{"formula": "HF-induced splitting of Si(OH)F2-OSi(OH)3 (SiO2 model cluster) at its Si–O bond with H3O⁺ as co-reactant under aqueous conditions", "case": "explicit solvation by 3 extra waters, 1 molar etchant in preassociated form, associative channel", "xc": "B3LYP-D4/C-PCM", "remark": "this method missed its lab check", "increase in Gibbs energy at 25 °C across the pair of points setting the barrier in ωB97M-V [kJ/mol]": 43.9}